DFT results

We ran r²SCAN+rVV10 with HSE06 band edges on Pnma GaO2H(100) on P42/mnm SnO2(110) and found that its valence band offset (GaO2H relative to SnO2) is 0.00480 eV and its conduction band offset (GaO2H relative to SnO2) is 2.68 eV.
We ran r²SCAN on rock-salt yttrium(II) oxide (remark: the crystal is unstable) and found that its energy released on reaction with solid magnesium is 1.62 eV per Mg atom.
When cubic InP(110) covered by tetragonal CuGaS2(110) is calculated with r²SCAN+rVV10 with HSE06 band edges, the valence band offset (CuGaS2 relative to InP) is -0.211 eV and the conduction band offset (CuGaS2 relative to InP) is 0.591 eV.
We ran r²SCAN+rVV10 on cubic Pt(111) deposited on orthorhombic ZrO2(110) (remark: this method failed a lab check: work of separation) and found that its interface separation energy is 1.70 J m⁻².